Calculated properties

compound, space group, case, method, Bader charge of Os (at the transition state) [e], magnetic moment of Os (at the transition state) [μB], relaxation volume (at the transition state) [Å³], shortest Os-Al distance (at the transition state) [Å], shortest Os-Ir distance (at the transition state) [Å]
IrAl, Pm-3m, "vacancy-mediated Os diffusion, starting from Os on Al's site and a vacancy of Al, whose lowest pair has Os moved to Ir's site", r2SCAN meta-GGA, -2.31, 0, 4.3, 2.31, 2.56